## triclinic C30H30Gd2N2O16 (space group P-1, #2), Mössbauer signal from 155Gd nuclei
r²SCAN+rVV10 results
isomer shift δ at the Gd site referred to a source embedded in SmPd3: 0.57 mm/s
e²qQ for Gd: -2.28 mm/s
principal component of the electric field gradient at the gadolinium site: -5.18 ×10²¹ V/m²
electric field gradient asymmetry η at the gadolinium nucleus: 0.95